[r2SCAN] Sc4Pt2Zn5 (P2/m, monoclinic): C44 = 35.9 GPa, C55 = 47.5 GPa, C66 = 7.2 GPa, C15 = -4.0 GPa, C25 = -0.3 GPa, C35 = 0.3 GPa
[r2SCAN] SrIrPdGa2 (P4/nmm, tetragonal): C11 = 151 GPa, C12 = 65.1 GPa, C13 = 80.9 GPa, C33 = 130 GPa, C44 = 35.0 GPa, C66 = 35.1 GPa
[r²SCAN+U] lithium hexafluoroferrate(III) (Pna21, orthorhombic): C11 = 85.5 GPa, C12 = 40.6 GPa, C13 = 33.7 GPa, C22 = 110 GPa, C23 = 44.4 GPa, C33 = 128 GPa
[r2SCAN] Y4Au3Sn (Pmm2): C11 = 79.9 GPa, C12 = 76.3 GPa, C13 = 70.5 GPa, C22 = 118 GPa, C23 = 68.1 GPa, C33 = 126 GPa
[r2SCAN] CaMgPd2Ga2 (P-3m1, trigonal): C11 = 158 GPa, C12 = 71.2 GPa, C13 = 41.3 GPa, C33 = 82.9 GPa, C44 = 25.4 GPa, C14 = 11.4 GPa
[r²SCAN+rVV10] terbium sesquitelluride (Fddd, orthorhombic): C44 = 18.9 GPa, C55 = 29.3 GPa, C66 = 19.7 GPa
[r²SCAN+rVV10] C14H9BrOS (P21): C44 = 12.5 GPa, C55 = 5.1 GPa, C66 = 8.2 GPa, C15 = -2.0 GPa, C25 = -1.0 GPa, C35 = 3.1 GPa
[r2SCAN] Na3BiMg2O6 (C2/m, monoclinic): C46 = -0.9 GPa
[r2SCAN] BaSc2Si3O10 (P21/m, monoclinic): C46 = 19.0 GPa
[r2SCAN] TiTaCr4 (F-43m, cubic): C11 = 341 GPa, C12 = 184 GPa, C44 = 99.9 GPa
[r2SCAN] Ta6CrRu (I4/mmm, tetragonal): C11 = 349 GPa, C12 = 184 GPa, C13 = 164 GPa, C33 = 318 GPa, C44 = 94.8 GPa, C66 = 95.4 GPa
[r2SCAN] marcasite-type osmium ditelluride: C11 = 197 GPa, C12 = 67.6 GPa, C13 = 95.2 GPa, C22 = 289 GPa, C23 = 55.9 GPa, C33 = 248 GPa
[r²SCAN+rVV10] La4PtSe3 (Cmmm, orthorhombic): C11 = 114 GPa, C12 = 34.1 GPa, C13 = 70.5 GPa, C22 = 128 GPa, C23 = 33.2 GPa, C33 = 120 GPa
[r2SCAN] rubidium lithium sulfate (P21/c, monoclinic): C44 = 20.6 GPa, C55 = 13.0 GPa, C66 = 9.9 GPa, C15 = 4.1 GPa, C25 = -0.8 GPa, C35 = 0.5 GPa
[r²SCAN+U+rVV10] molybdenum(IV) fluoride (P1, triclinic): C24 = 3.4 GPa, C25 = -0.1 GPa, C26 = -1.1 GPa, C34 = 0.0 GPa, C35 = -2.4 GPa, C36 = 0.0 GPa
[r2SCAN] Gd3Pd2 (P21/c, monoclinic): C44 = 18.6 GPa, C55 = 28.6 GPa, C66 = 24.4 GPa, C15 = 1.8 GPa, C25 = 0.0 GPa, C35 = 0.8 GPa